Simulation summary

r²SCAN shifted to the HSE06 gap run on Ag2SiS3 (Cmc21) finished: static refractive index n(0) = 2.44, high-frequency dielectric constant ε_∞ = 5.94, refractive index at a wavelength of 589 nm = 2.59, long-wavelength Δn = 0.030, birefringence (λ = 589 nm) = 0.049, direct optical absorption onset E_onset at 1 μm⁻¹ = 2.85 eV
r²SCAN+rVV10 shifted to the HSE06 gap run on K3Ac3ZrS8 (R-3m, no. 166) finished: static refractive index n(0) = 2.15, high-frequency dielectric constant ε_∞ = 4.60, refractive index at a wavelength of 589 nm = 2.27, long-wavelength Δn = 0.156, birefringence (λ = 589 nm) = 0.202, Abbe value = 11
r²SCAN+rVV10 shifted to the HSE06 gap run on Cs3PuS3 (P-1, no. 2) finished: static refractive index n(0) = 1.85, high-frequency dielectric constant ε_∞ = 3.44, refractive index at a wavelength of 589 nm = 1.92, long-wavelength Δn = 0.098, birefringence (λ = 589 nm) = 0.139, direct optical absorption onset E_onset at 1 μm⁻¹ = 2.64 eV
r²SCAN+U shifted to the HSE06 gap run on Li3Cr2O5 (P-1, no. 2) finished: static refractive index n(0) = 2.24, high-frequency dielectric constant ε_∞ = 5.00, refractive index at a wavelength of 589 nm = 2.53, long-wavelength Δn = 0.380, birefringence (λ = 589 nm) = 0.952, direct optical absorption onset E_onset at 1 μm⁻¹ = 2.00 eV
r²SCAN+rVV10 shifted to the HSE06 gap run on Cm4O3Br4 (Pmm2, no. 25) finished: static refractive index n(0) = 2.38, high-frequency dielectric constant ε_∞ = 5.69, refractive index at a wavelength of 589 nm = 2.85, long-wavelength Δn = 0.194, birefringence (λ = 589 nm) = 0.512, direct optical absorption onset E_onset at 1 μm⁻¹ = 1.75 eV
r²SCAN+rVV10 shifted to the HSE06 gap run on Ba2SiTe2Se2 (P2_1/m, no. 11) finished: static refractive index n(0) = 2.46, high-frequency dielectric constant ε_∞ = 6.05, refractive index at a wavelength of 589 nm = 2.65, long-wavelength Δn = 0.135, birefringence (λ = 589 nm) = 0.192, direct optical absorption onset E_onset at 1 μm⁻¹ = 2.79 eV
r²SCAN+U shifted to the HSE06 gap run on Ag2MnF8 (P-3m1) finished: static refractive index n(0) = 2.33, high-frequency dielectric constant ε_∞ = 5.45, refractive index at a wavelength of 589 nm = 3.04, long-wavelength Δn = 1.329, birefringence (λ = 589 nm) = 2.576, direct optical absorption onset E_onset at 1 μm⁻¹ = 2.48 eV
r²SCAN shifted to the HSE06 gap run on turquoise (CuAl6(PO4)4(OH)8·4H2O) finished: static refractive index n(0) = 1.58, high-frequency dielectric constant ε_∞ = 2.50, refractive index at a wavelength of 589 nm = 1.59, long-wavelength Δn = 0.041, birefringence (λ = 589 nm) = 0.044, Abbe value = 88 [measured: refractive index = 1.62 (turquoise, at 589 nm, single value), size of the birefringence = 0.04 (turquoise, at 589 nm)]